MACE-MPA-0 (machine-learned potential) predicts that tetragonal In2BAl2P5 [I-4m2] (remark: without LO-TO splitting) has a highest phonon wavenumber at q = 0 (without LO–TO splitting) of 454 cm-1.